Computed values

Calculations on hole carriers in triclinic Cs2Mg(H2P2O7)2·2H2O (space group P-1) with HSE06 with spin–orbit coupling (remark: The holes are so heavy that they may hop rather than move in bands, which the calculation assumes) yield a Seebeck coefficient (1e+18 cm⁻³ doping, 300 K) of 782 μV K⁻¹, a Seebeck coefficient (1e+19 cm⁻³ doping, 300 K) of 583 μV K⁻¹, a Seebeck coefficient (1e+20 cm⁻³ doping, 300 K) of 384 μV K⁻¹ and a Seebeck coefficient (1e+21 cm⁻³ doping, 300 K) of 181 μV K⁻¹. With r2SCAN with spin–orbit coupling, we obtain for hole carriers in orthorhombic AgIn2SbTe2 (space group Cmc21) (remark: The undoped crystal's own electrons and holes change the coefficient by 10 μV/K or more up to 10¹⁸ per cm³ at 300 K, up to 10¹⁹ at 600 K and up to 10²⁰ at 900 K, and the second set's often at heavier doping and lower temperature too. Those values, of which some even have their sign reversed, hang on the gap, and on giving electrons and holes the same relaxation time. r2SCAN usually makes a gap too narrow. HSE06 gives these bands a gap of 0.35 eV) a Seebeck coefficient (1e+18 cm⁻³ doping, 300 K) of 384 μV K⁻¹, a Seebeck coefficient (1e+19 cm⁻³ doping, 300 K) of 244 μV K⁻¹, a Seebeck coefficient (1e+20 cm⁻³ doping, 300 K) of 108 μV K⁻¹ and a Seebeck coefficient (1e+21 cm⁻³ doping, 300 K) of 24 μV K⁻¹. With HSE06 with spin–orbit coupling, we obtain for electrons in ZnGeO3 (space group Pnma) a Seebeck coefficient (1e+18 cm⁻³ doping, 300 K) of -324 μV K⁻¹, a Seebeck coefficient (1e+19 cm⁻³ doping, 300 K) of -144 μV K⁻¹ and a Seebeck coefficient (1e+20 cm⁻³ doping, 300 K) of -39 μV K⁻¹. Calculations on conduction-band electrons in triclinic NaI·2H2O (space group P-1) with r2SCAN with spin–orbit coupling yield a Seebeck coefficient (1e+18 cm⁻³ doping, 300 K) of -374 μV K⁻¹, a Seebeck coefficient (1e+19 cm⁻³ doping, 300 K) of -186 μV K⁻¹ and a Seebeck coefficient (1e+20 cm⁻³ doping, 300 K) of -55 μV K⁻¹. Calculations on hole carriers in monoclinic Ca4GeN4 (space group P21/c) with r2SCAN with spin–orbit coupling yield a Seebeck coefficient (1e+18 cm⁻³ doping, 300 K) of 670 μV K⁻¹, a Seebeck coefficient (1e+19 cm⁻³ doping, 300 K) of 472 μV K⁻¹, a Seebeck coefficient (1e+20 cm⁻³ doping, 300 K) of 279 μV K⁻¹ and a Seebeck coefficient (1e+21 cm⁻³ doping, 300 K) of 112 μV K⁻¹. With r2SCAN with spin–orbit coupling, we obtain for hole carriers in monoclinic BaGaSbO5 (space group C2/c) a Seebeck coefficient (1e+18 cm⁻³ doping, 300 K) of 712 μV K⁻¹, a Seebeck coefficient (1e+19 cm⁻³ doping, 300 K) of 514 μV K⁻¹, a Seebeck coefficient (1e+20 cm⁻³ doping, 300 K) of 316 μV K⁻¹ and a Seebeck coefficient (1e+21 cm⁻³ doping, 300 K) of 127 μV K⁻¹. With r2SCAN with spin–orbit coupling, we obtain for hole carriers in tetragonal MgHfWO6 (space group P42nm) a Seebeck coefficient (1e+18 cm⁻³ doping, 300 K) of 588 μV K⁻¹, a Seebeck coefficient (1e+19 cm⁻³ doping, 300 K) of 390 μV K⁻¹, a Seebeck coefficient (1e+20 cm⁻³ doping, 300 K) of 201 μV K⁻¹ and a Seebeck coefficient (1e+21 cm⁻³ doping, 300 K) of 57 μV K⁻¹. Calculations on hole carriers in monoclinic NaSH (space group P21/m) with r2SCAN with spin–orbit coupling yield a Seebeck coefficient (1e+18 cm⁻³ doping, 300 K) of 679 μV K⁻¹, a Seebeck coefficient (1e+19 cm⁻³ doping, 300 K) of 482 μV K⁻¹, a Seebeck coefficient (1e+20 cm⁻³ doping, 300 K) of 291 μV K⁻¹ and a Seebeck coefficient (1e+21 cm⁻³ doping, 300 K) of 130 μV K⁻¹. With r2SCAN with spin–orbit coupling, we obtain for conduction-band electrons in rhombohedral In6TeO12 (space group R-3) a Seebeck coefficient (1e+18 cm⁻³ doping, 300 K) of -296 μV K⁻¹, a Seebeck coefficient (1e+19 cm⁻³ doping, 300 K) of -122 μV K⁻¹ and a Seebeck coefficient (1e+20 cm⁻³ doping, 300 K) of -32 μV K⁻¹. Calculations on conduction-band electrons in cubic TaMnCoAl (space group F-43m) with r2SCAN with spin–orbit coupling (remark: The undoped crystal's own electrons and holes change the coefficient by 10 μV/K or more up to 10¹⁹ per cm³ at 600 K and up to 10²⁰ at 900 K, and the second set's often at heavier doping and lower temperature too. Those values, of which some even have their sign reversed, hang on the gap, and on giving electrons and holes the same relaxation time. HSE06 gives these bands a gap of 1.33 eV) yield a Seebeck coefficient (1e+18 cm⁻³ doping, 300 K) of -670 μV K⁻¹, a Seebeck coefficient (1e+19 cm⁻³ doping, 300 K) of -475 μV K⁻¹, a Seebeck coefficient (1e+20 cm⁻³ doping, 300 K) of -291 μV K⁻¹ and a Seebeck coefficient (1e+21 cm⁻³ doping, 300 K) of -167 μV K⁻¹. With r2SCAN with spin–orbit coupling, we obtain for conduction-band electrons in tetragonal Ag2CuPTe4 (space group I-4) (remark: The undoped crystal's own electrons and holes change the coefficient by 10 μV/K or more up to 10¹⁹ per cm³ at 300 K, up to 10²⁰ at 600 K and up to 10²⁰ at 900 K, and the second set's often at heavier doping and lower temperature too. Those values, of which some even have their sign reversed, hang on the overlap, and on giving electrons and holes the same relaxation time. r2SCAN can close a real gap. HSE06 gives these bands a gap of 0.37 eV) a Seebeck coefficient (1e+18 cm⁻³ doping, 300 K) of -5 μV K⁻¹, a Seebeck coefficient (1e+19 cm⁻³ doping, 300 K) of -40 μV K⁻¹, a Seebeck coefficient (1e+20 cm⁻³ doping, 300 K) of -79 μV K⁻¹ and a Seebeck coefficient (1e+21 cm⁻³ doping, 300 K) of -41 μV K⁻¹. With HSE06 with spin–orbit coupling, we obtain for holes in MgZrN2 (space group R-3m) a Seebeck coefficient (1e+18 cm⁻³ doping, 300 K) of 629 μV K⁻¹, a Seebeck coefficient (1e+19 cm⁻³ doping, 300 K) of 432 μV K⁻¹, a Seebeck coefficient (1e+20 cm⁻³ doping, 300 K) of 241 μV K⁻¹ and a Seebeck coefficient (1e+21 cm⁻³ doping, 300 K) of 76 μV K⁻¹. Calculations on conduction-band electrons in rhombohedral PbMgF6 (space group R-3) with HSE06 with spin–orbit coupling yield a Seebeck coefficient (1e+18 cm⁻³ doping, 300 K) of -467 μV K⁻¹, a Seebeck coefficient (1e+19 cm⁻³ doping, 300 K) of -273 μV K⁻¹, a Seebeck coefficient (1e+20 cm⁻³ doping, 300 K) of -106 μV K⁻¹ and a Seebeck coefficient (1e+21 cm⁻³ doping, 300 K) of -26 μV K⁻¹. With HSE06 with spin–orbit coupling, we obtain for holes in tetragonal Ruddlesden-Popper Sr3Hf2O7 (space group I4/mmm) a Seebeck coefficient (1e+18 cm⁻³ doping, 300 K) of 619 μV K⁻¹, a Seebeck coefficient (1e+19 cm⁻³ doping, 300 K) of 421 μV K⁻¹, a Seebeck coefficient (1e+20 cm⁻³ doping, 300 K) of 229 μV K⁻¹ and a Seebeck coefficient (1e+21 cm⁻³ doping, 300 K) of 99 μV K⁻¹. Calculations on hole carriers in orthorhombic BaGeOF4 (space group Pbcm) with r2SCAN with spin–orbit coupling yield a Seebeck coefficient (1e+18 cm⁻³ doping, 300 K) of 712 μV K⁻¹, a Seebeck coefficient (1e+19 cm⁻³ doping, 300 K) of 514 μV K⁻¹, a Seebeck coefficient (1e+20 cm⁻³ doping, 300 K) of 315 μV K⁻¹ and a Seebeck coefficient (1e+21 cm⁻³ doping, 300 K) of 112 μV K⁻¹. Calculations on electrons in ScSe2 (space group C2/m) with r2SCAN with spin–orbit coupling (remark: The undoped crystal's own electrons and holes change the coefficient by 10 μV/K or more up to 10¹⁹ per cm³ at 600 K and up to 10¹⁹ at 900 K, and the second set's often at heavier doping and lower temperature too. Those values hang on the gap, and on giving electrons and holes the same relaxation time. r2SCAN usually makes a gap too narrow. HSE06 gives these bands a gap of 0.87 eV) yield a Seebeck coefficient (1e+18 cm⁻³ doping, 300 K) of -480 μV K⁻¹, a Seebeck coefficient (1e+19 cm⁻³ doping, 300 K) of -285 μV K⁻¹, a Seebeck coefficient (1e+20 cm⁻³ doping, 300 K) of -116 μV K⁻¹ and a Seebeck coefficient (1e+21 cm⁻³ doping, 300 K) of -33 μV K⁻¹. Calculations on electrons in Rb3Sb2Br9 (space group P-3m1) with HSE06 with spin–orbit coupling yield a Seebeck coefficient (1e+18 cm⁻³ doping, 300 K) of -562 μV K⁻¹, a Seebeck coefficient (1e+19 cm⁻³ doping, 300 K) of -366 μV K⁻¹, a Seebeck coefficient (1e+20 cm⁻³ doping, 300 K) of -179 μV K⁻¹ and a Seebeck coefficient (1e+21 cm⁻³ doping, 300 K) of -31 μV K⁻¹. Calculations on conduction-band electrons in triclinic Ge4Se3S (space group P-1) with r2SCAN with spin–orbit coupling (remark: The undoped crystal's own electrons and holes change the coefficient by 10 μV/K or more up to 10¹⁸ per cm³ at 900 K, and the second set's often at heavier doping and lower temperature too. Those values hang on the gap, and on giving electrons and holes the same relaxation time. r2SCAN usually makes a gap too narrow. HSE06 gives these bands a gap of 1.43 eV) yield a Seebeck coefficient (1e+18 cm⁻³ doping, 300 K) of -465 μV K⁻¹, a Seebeck coefficient (1e+19 cm⁻³ doping, 300 K) of -277 μV K⁻¹, a Seebeck coefficient (1e+20 cm⁻³ doping, 300 K) of -151 μV K⁻¹ and a Seebeck coefficient (1e+21 cm⁻³ doping, 300 K) of -44 μV K⁻¹. Calculations on electrons in KSr(CO3)F (space group P-6m2) with r2SCAN with spin–orbit coupling yield a Seebeck coefficient (1e+18 cm⁻³ doping, 300 K) of -431 μV K⁻¹, a Seebeck coefficient (1e+19 cm⁻³ doping, 300 K) of -239 μV K⁻¹ and a Seebeck coefficient (1e+20 cm⁻³ doping, 300 K) of -83 μV K⁻¹. Calculations on conduction-band electrons in NaCl-type ScBi with r2SCAN with spin–orbit coupling (remark: The undoped crystal's own electrons and holes change the coefficient by 10 μV/K or more up to 10²¹ per cm³ at 300 K, up to 10²¹ at 600 K and up to 10²¹ at 900 K, and the second set's often at heavier doping and lower temperature too. Those values hang on the overlap, and on giving electrons and holes the same relaxation time. r2SCAN can close a real gap. HSE06 gives these bands no gap) yield a Seebeck coefficient (1e+18 cm⁻³ doping, 300 K) of -6 μV K⁻¹, a Seebeck coefficient (1e+19 cm⁻³ doping, 300 K) of -6 μV K⁻¹, a Seebeck coefficient (1e+20 cm⁻³ doping, 300 K) of -6 μV K⁻¹ and a Seebeck coefficient (1e+21 cm⁻³ doping, 300 K) of -7 μV K⁻¹. Calculations on hole carriers in tetragonal BeO (space group P42/mnm) with HSE06 with spin–orbit coupling yield a Seebeck coefficient (1e+18 cm⁻³ doping, 300 K) of 638 μV K⁻¹, a Seebeck coefficient (1e+19 cm⁻³ doping, 300 K) of 440 μV K⁻¹, a Seebeck coefficient (1e+20 cm⁻³ doping, 300 K) of 250 μV K⁻¹ and a Seebeck coefficient (1e+21 cm⁻³ doping, 300 K) of 101 μV K⁻¹. Calculations on conduction-band electrons in orthorhombic CN (space group Pnnm) with HSE06 with spin–orbit coupling yield a Seebeck coefficient (1e+18 cm⁻³ doping, 300 K) of -625 μV K⁻¹, a Seebeck coefficient (1e+19 cm⁻³ doping, 300 K) of -427 μV K⁻¹, a Seebeck coefficient (1e+20 cm⁻³ doping, 300 K) of -231 μV K⁻¹ and a Seebeck coefficient (1e+21 cm⁻³ doping, 300 K) of -67 μV K⁻¹. With HSE06 with spin–orbit coupling, we obtain for holes in Cu2MgSiTe3S (space group Cm) a Seebeck coefficient (1e+18 cm⁻³ doping, 300 K) of 414 μV K⁻¹, a Seebeck coefficient (1e+19 cm⁻³ doping, 300 K) of 228 μV K⁻¹, a Seebeck coefficient (1e+20 cm⁻³ doping, 300 K) of 108 μV K⁻¹ and a Seebeck coefficient (1e+21 cm⁻³ doping, 300 K) of 54 μV K⁻¹. Calculations on hole carriers in monoclinic Ba2SnOF6 (space group Cc) with HSE06 with spin–orbit coupling (remark: The holes are so heavy that they may hop rather than move in bands, which the calculation assumes) yield a Seebeck coefficient (1e+18 cm⁻³ doping, 300 K) of 720 μV K⁻¹, a Seebeck coefficient (1e+19 cm⁻³ doping, 300 K) of 522 μV K⁻¹, a Seebeck coefficient (1e+20 cm⁻³ doping, 300 K) of 325 μV K⁻¹ and a Seebeck coefficient (1e+21 cm⁻³ doping, 300 K) of 133 μV K⁻¹. Calculations on holes in Ca2Ni3O8 (space group C2/m) with r2SCAN+U with spin–orbit coupling (remark: The undoped crystal's own electrons and holes change the coefficient by 10 μV/K or more up to 10¹⁹ per cm³ at 900 K, and the second set's often at heavier doping and lower temperature too. Those values hang on the gap, and on giving electrons and holes the same relaxation time. HSE06 gives these bands a gap of 2.47 eV) yield a Seebeck coefficient (1e+18 cm⁻³ doping, 300 K) of 691 μV K⁻¹, a Seebeck coefficient (1e+19 cm⁻³ doping, 300 K) of 493 μV K⁻¹, a Seebeck coefficient (1e+20 cm⁻³ doping, 300 K) of 294 μV K⁻¹ and a Seebeck coefficient (1e+21 cm⁻³ doping, 300 K) of 102 μV K⁻¹. Calculations on conduction-band electrons in monoclinic Ba3Si4P6 (space group P21/m) with HSE06 with spin–orbit coupling yield a Seebeck coefficient (1e+18 cm⁻³ doping, 300 K) of -446 μV K⁻¹, a Seebeck coefficient (1e+19 cm⁻³ doping, 300 K) of -253 μV K⁻¹, a Seebeck coefficient (1e+20 cm⁻³ doping, 300 K) of -95 μV K⁻¹ and a Seebeck coefficient (1e+21 cm⁻³ doping, 300 K) of -23 μV K⁻¹. Calculations on electrons in LiYGa4 (space group P-6m2) with r2SCAN with spin–orbit coupling (remark: The undoped crystal's own electrons and holes change the coefficient by 10 μV/K or more up to 10²⁰ per cm³ at 300 K, up to 10²¹ at 600 K and up to 10²¹ at 900 K, and the second set's often at heavier doping and lower temperature too. Those values hang on the overlap, and on giving electrons and holes the same relaxation time. r2SCAN can close a real gap. HSE06 gives these bands no gap) yield a Seebeck coefficient (1e+18 cm⁻³ doping, 300 K) of -14 μV K⁻¹, a Seebeck coefficient (1e+19 cm⁻³ doping, 300 K) of -14 μV K⁻¹, a Seebeck coefficient (1e+20 cm⁻³ doping, 300 K) of -15 μV K⁻¹ and a Seebeck coefficient (1e+21 cm⁻³ doping, 300 K) of -32 μV K⁻¹. With HSE06 with spin–orbit coupling, we obtain for holes in MoSBr (space group F-43m) (remark: The holes are so heavy that they may hop rather than move in bands, which the calculation assumes) a Seebeck coefficient (1e+18 cm⁻³ doping, 300 K) of 758 μV K⁻¹, a Seebeck coefficient (1e+19 cm⁻³ doping, 300 K) of 560 μV K⁻¹, a Seebeck coefficient (1e+20 cm⁻³ doping, 300 K) of 361 μV K⁻¹ and a Seebeck coefficient (1e+21 cm⁻³ doping, 300 K) of 158 μV K⁻¹. With r2SCAN with spin–orbit coupling, we obtain for conduction-band electrons in trigonal Y2O2S a Seebeck coefficient (1e+18 cm⁻³ doping, 300 K) of -505 μV K⁻¹, a Seebeck coefficient (1e+19 cm⁻³ doping, 300 K) of -309 μV K⁻¹, a Seebeck coefficient (1e+20 cm⁻³ doping, 300 K) of -132 μV K⁻¹ and a Seebeck coefficient (1e+21 cm⁻³ doping, 300 K) of -38 μV K⁻¹. With HSE06 with spin–orbit coupling, we obtain for hole carriers in monoclinic Y3ONS2 (space group C2/m) a Seebeck coefficient (1e+18 cm⁻³ doping, 300 K) of 547 μV K⁻¹, a Seebeck coefficient (1e+19 cm⁻³ doping, 300 K) of 350 μV K⁻¹, a Seebeck coefficient (1e+20 cm⁻³ doping, 300 K) of 162 μV K⁻¹ and a Seebeck coefficient (1e+21 cm⁻³ doping, 300 K) of 45 μV K⁻¹. With r2SCAN with spin–orbit coupling, we obtain for conduction-band electrons in orthorhombic K2ZrO3 (space group Pnma) a Seebeck coefficient (1e+18 cm⁻³ doping, 300 K) of -414 μV K⁻¹, a Seebeck coefficient (1e+19 cm⁻³ doping, 300 K) of -223 μV K⁻¹ and a Seebeck coefficient (1e+20 cm⁻³ doping, 300 K) of -74 μV K⁻¹. Calculations on electrons in Ga8As7N (space group F-43m) with r2SCAN with spin–orbit coupling (remark: The undoped crystal's own electrons and holes change the coefficient by 10 μV/K or more up to 10²⁰ per cm³ at 300 K, up to 10²⁰ at 600 K and up to 10²⁰ at 900 K, and the second set's often at heavier doping and lower temperature too. Those values, of which some even have their sign reversed, hang on the overlap, and on giving electrons and holes the same relaxation time. r2SCAN can close a real gap. HSE06 gives these bands no gap) yield a Seebeck coefficient (1e+18 cm⁻³ doping, 300 K) of -38 μV K⁻¹, a Seebeck coefficient (1e+19 cm⁻³ doping, 300 K) of -45 μV K⁻¹, a Seebeck coefficient (1e+20 cm⁻³ doping, 300 K) of -61 μV K⁻¹ and a Seebeck coefficient (1e+21 cm⁻³ doping, 300 K) of -12 μV K⁻¹.